DFT results

Sb2O3 (space group P-3m1) by DFT-PBEsol => lowest optical phonon at the zone centre (negative if imaginary) -145.4 cm⁻¹
SnSi₃C₄ (space group P4̄3m, #215) by DFT (LDA) => lowest optical phonon at the zone centre (negative if imaginary) 232.9 cm⁻¹